First-principles data

Calculations on the complex formed by interstitial O and a Cl-for-O substitution in corundum (Al2O3) (charge 0, spin 1/2, about C1 symmetry, nucleus: Al with 7 O at 1.86 to 2.17 Å, 1.86 Å from the atom with the most spin) with DD-PBE0 on HSE06 geometries (remark: this charge is never the stable one) yield an e²qQ/h of ²⁷Al of 1.53 MHz and a net spin within the atom's Voronoi cell of -0.009 electrons. With DFT-HSE06, we obtain for the complex formed by an Y-for-Al substitution and a Li-for-Al substitution in wurtzite AlN (charge -1, spin 1/2, about Cs symmetry, nucleus: Al with 4 N at 1.84 to 1.91 Å, 1.84 Å from the atom with the most spin, mean of 2 alike) an e²qQ/h of ²⁷Al of 4.83 MHz, a quadrupole asymmetry parameter of 0.82, a net spin within the atom's Voronoi cell of -0.001 electrons, a s contribution to the site's PAW-sphere spin magnetisation of -0.003 electrons, a p-projected spin magnetization within the atom's PAW sphere of -0.006 electrons and a d contribution to the site's PAW-sphere spin magnetisation of 0.004 electrons.